First-principles data

Crystal & Symmetry & Case & Theory & Result \\
\hline
ScFe$_{4}$Al$_{8}$ intermetallic & I4/mmm & neutral Sc antisite on the Fe site (ScFe), cell size N$_{atoms}$ = 26 & GGA-PBEsol & DOS within ~0.4 eV of E$_{F}$ 0.580 states/eV per atom; spin polarisation of the electronic states near the Fermi level -12.30 %; total spin moment m$_{s}$ of the cell 6.682 μ_B; largest local magnetic moment (spin contribution) 1.369 μ_B \\
silver titanium hafnium sulfide Ag$_{2}$Ti$_{2}$HfS$_{6}$ & P$\bar{3}$1m & - & vdW-DF-cx & DOS within ~0.4 eV of E$_{F}$ 0.566 states/eV per atom \\
La$_{5}$Ag$_{2}$In intermetallic & I4/mcm & - & HSE06 & DOS within ~0.4 eV of E$_{F}$ 0.996 states/eV per atom \\
Hf2RuAl3 & R-3m & - & r²SCAN & DOS within ~0.4 eV of E$_{F}$ 0.697 states/eV per atom \\